Calculated properties

When TiTaFeCoAs2 (Pmm2) is calculated with DFT-r2SCAN, the density is 9.25 g/cm³, the signed distance to the hull of all other phases (positive above) is 35 meV atom⁻¹ and the cohesive energy per atom is 5.24 eV atom⁻¹. When Lu2RuAl (Amm2) is calculated with DFT-r2SCAN, the density is 9.46 g/cm³, the signed distance to the hull of all other phases (positive above) is 148 meV atom⁻¹, the cohesive energy per atom is 5.05 eV atom⁻¹ and the N(E_F) is 0.67 per eV per atom. When Zr5Mo2Si2C6 (P63/mmc) is calculated with DFT-r2SCAN, the density is 6.39 g/cm³, the cohesive energy per atom is 6.98 eV atom⁻¹ and the N(E_F) is 0.258 per eV per atom. When In2SbAs (P-4m2) is calculated with r2SCAN+rVV10, the density is 5.65 g/cm³, the signed distance to the hull of all other phases (positive above) is 23 meV atom⁻¹, the cohesive energy per atom is 3.05 eV atom⁻¹ and the N(E_F) is 0.00 per eV per atom. When BaC2 (P3121) is calculated with DFT-r2SCAN, the density is 3.84 g/cm³, the signed distance to the hull of all other phases (positive above) is 49 meV atom⁻¹ and the cohesive energy per atom is 5.84 eV atom⁻¹. In experiments on BaC2 (tetragonal, I4/mmm), the density is 3.895 g/cm³ (X-ray). When TlBaCaY(C2O4)4·8H2O (I-4) is calculated with r2SCAN+rVV10, the density is 2.76 g/cm³ and the signed distance to the hull of all other phases (positive above) is 38 meV atom⁻¹. When HfNb5C6 (C2/m) is calculated with DFT-r2SCAN, the density is 8.66 g/cm³, the signed distance to the hull of all other phases (positive above) is 4 meV atom⁻¹, the cohesive energy per atom is 7.74 eV atom⁻¹ and the N(E_F) is 0.33 per eV per atom. When Mn2SiN3 (Cmc21) is calculated with DFT-r2SCAN, the density is 4.64 g/cm³, the signed distance to the hull of all other phases (positive above) is 86 meV atom⁻¹, the cohesive energy per atom is 5.06 eV atom⁻¹ and the N(E_F) is 0.12 per eV per atom.